First-principles data

We ran rev-vdW-DF2 on Ru(chd)(CO)2 adsorbed on Al/Ru-terminated RuAl(110) (chd: 1,3-cyclohexadiene) and found that its shortest bond from adsorbate Ru to surface Al is 2.51 Å, its shortest bond from adsorbate Ru to surface Ru is 2.71 Å, its shortest bond from adsorbate C to surface Ru is 1.96 Å, its longest Ru-C bond length within the adsorbate is 2.25 Å, its longest C-C bond length within the adsorbate is 1.53 Å and its C-O bond length within the adsorbate is 1.19 Å.